Calculated properties

At the TASK on r²SCAN geometries level, 4H-SiC (P63mc) doped with manganese to 3.0×10²¹ cm⁻³ (6.25% of the silicon sites) (periodic array of neutral dopants, site beside 4 C (quasi-cubic), at the undoped r2SCAN lattice, site symmetry 3m, no spin-orbit coupling) (remark: not checked against measurements; another form is close in energy, and other methods may prefer it) shows an average energy of the majority-spin Mn d states in the valence band relative to the VB edge of -0.84 eV, a bottom of the majority-spin Mn d level in the valence band (above the valence band edge) of -1.45 eV, a highest energy of the majority-spin Mn d-derived level in the valence band, above the VBM of -0.19 eV, a majority-spin Mn d-level occupancy in the VB of 100 % and a share on Mn of the majority-spin Mn d level in the valence band of 33 %.